DFT results

Calculations on an O atom (bonded to 1 Ga and 2 Zn; 3.48 Å from the defect) at interstitial H (charge -1; as a hydroxyl; nearest metals Ga at 2.4 Å, Zn at 2.5 Å, Ga at 2.5 Å, Zn at 2.7 Å and Zn at 2.8 Å) in a-InGaZnO4 (cooling rate 3 K/ps) with HSE06 on r2SCAN geometries (remark: such values missed their lab check; a learned potential made the glass; it may ionize in a larger cell; metals trap two of the electrons, and in HSE06 such forms are almost never as stable as charge +1; includes a lasting rearrangement of the glass) yield a ¹⁷O NMR quadrupolar coupling parameter C_Q of 4.13 MHz.